Simulation summary

[r²SCAN] Co replacing Ni at a (111) twin boundary in NiSi (MnP-type), areal solute density 2.63 atoms/nm² (remark: the solute's site lies off the boundary plane): closest Co-Si approach = 2.24 Å, closest Co-Ni approach = 2.61 Å, GB expansion along the plane normal, referenced to the clean GB = -0.03 Å